{"formula": "melt-quenched amorphous La2O3–Y2O3–BaO (67 mol% La2O3, 16.5 mol% Y2O3, 16.5 mol% BaO)", "xc": "r2SCAN+rVV10", "remark": "a learned potential made the glass", "harmonic phonon specific heat at 500 K [J/(g K)]": 0.378, "harmonic phonon specific heat at 600 K [J/(g K)]": 0.384}
{"formula": "amorphous Si47B34P19 oxide", "xc": "r2SCAN+rVV10", "remark": "a learned potential made the glass; this method failed its lab check; its conductivities tend to be low", "Allen-Feldman thermal conductivity at 300 K [W/mK]": 0.732, "α(300 K) [mm²/s]": 0.441}